First-principles data

According to DFT-r2SCAN, hexagonal LaRu₃GeSi in P6₃/mmc (remark: doubtful: it includes the strain energy of another functional's geometry) has a ΔE relative to the P6̄c2 configuration of 6.211 meV atom⁻¹.